Computed values

formula  symmetry  case  method  result
Zr₄RuRh  No. 123  (110) slab, 6.9 Å thick layer  r²SCAN+rVV10  surface formation energy 2.06 J m⁻²
Sn₃PtS₅Se₃  No. 6  point defect N_S (site 1 of 5), site fraction 1/10  PBEsol+SOC  cell spin magnetic moment 0.913 Bohr magnetons; largest on-site spin moment 0.460 Bohr magnetons; largest orbital moment magnitude on any atom 0.004 Bohr magnetons
CuAuSn  I4/mmm  In substituting for Au, 1 in 10  r2SCAN meta-GGA  density of states within about 0.4 eV of the Fermi energy 0.301 states/eV per atom
CdGa₂GeO₆  No. 15  (001) slab, 7.9 Å thick layer  vdW-DF2  theoretical band-gap energy 1.01 eV